Computed values

(101)-oriented α-cristobalite SiO₂ with a single-silanol surface concentration of 4.9 × 10¹⁴ cm⁻², O atom (in C3H9HfO3; bonded to C and Hf; accepting an H bond from O; one of 3 alike) of the adsorbed product of the step O-H* + Hf(OMe)4 → O-Hf(OMe)3* + MeOH, at a coverage of 0.61/nm²
functional: r2SCAN on r2SCAN+rVV10 geometries
remark: the product may have lower forms
Bader charge of O (ground state): -1.24 e
Bader charge of O (with the core hole, counting its charge): -0.71 e
adsorbate's gain of Bader electrons with the core hole (which overstates the charge transfer): 0.15
range of the initial-state O 1s shifts over the like atoms (highest less lowest): 0.06 eV